First-principles data

bare diamond(100) with symmetric dimers (2×1), etch step NF3(g) → F (on 1 C) + NF2 (near the surface, with no covalent bond to it) (NF3 breaking its N-F bond), cell area 1.01 nm² / rev-vdW-DF2//r²SCAN+rVV10 (remark: not checked against measurements; its electronic state is in doubt; r2SCAN+rVV10's magnetism here may be an artefact) / adsorption energy E_ads before reaction (negative = exothermic) -0.15 eV